[DFT-PBEsol] TaC (tantalum carbide) (space group No. 225), randomly located tantalum vacancy defects (V_Ta), 5.8 defects per 100 lattice sites, i.e. 12% of the Ta sublattice (remark: some light atoms bonded to each other): typical d_NN(Ta–Ta) = 3.05 Å, typical shortest Ta–C distance for each Ta atom = 2.15 Å, typical d_NN(C–C) = 3.07 Å